First-principles data

1. low-cristobalite SiO2 (101) facet terminated by single silanols at 4.9/nm², Si atom (in C8H11O2Si; bonded to 2 O and C, and to O of the surface) of the adsorbed product of the step O-H* + SiPh(OMe)3 → O-SiPh(OMe)2* + MeOH, coverage 0.61 per nm²: r2SCAN on r2SCAN+rVV10 geometries (remark: the product may have lower forms) ground-state q_Bader(Si) 3.10 e, Bader atomic charge q(Si) in the core-hole final state, hole charge counted 2.99 e, Bader electrons gained by the adsorbate upon core-hole creation (overestimates the charge transfer) 0.20
2. pristine p(2×2)-reconstructed Si(100) with buckled dimers, surface Si atom (bonded to 3 Si, and to S of the adsorbate; 0.5 Å below the adsorbate-free surface's top heavy atom) beside intact adsorbed MeSH, coverage 0.85 per nm²: r2SCAN on r2SCAN+rVV10 geometries (remark: at best metastable, as a reacted form is lower) ground-state q_Bader(Si) 0.06 e, Bader atomic charge q(Si) in the core-hole final state, hole charge counted -0.78 e